Simulation summary

* reaction Ru(chd)(CO)3* → Ru(cyclo[CH2CHCHCHCHCH])(CO)3* + H* on Ru(10-15), chd: 1,3-cyclohexadiene: harmonic transition-state theory on RPBE//rev-vdW-DF2 (remark: an adsorbate's ring lies on the surface, and has nearly left its metal; the barrier may be far too high, as the path may not begin at the reactant's lowest pose; it probably has a faster way to split) log10 kb (s⁻¹ per site, unit coverages) at 300 °C -4.8